Computed values

According to r2SCAN+rVV10 on r2SCAN geometries, cleavage through a sheet of P on Mo sites in the (100) plane of Mo (Im-3m) (2.52 P per nm² or 1 per 4 primitive cells of the plane, neutral cell, cut between atomic planes 1.58 Å apart) (remark: the same calculation in r2SCAN missed its lab check; r2SCAN probably overstates the clean faces' magnetism) has a relaxed ΔW_sep per P atom (bulk-to-surface E_seg, negative if embrittling) of -2.26 eV and a relative shift of the relaxed separation work from the pure-crystal value of -12.2 %.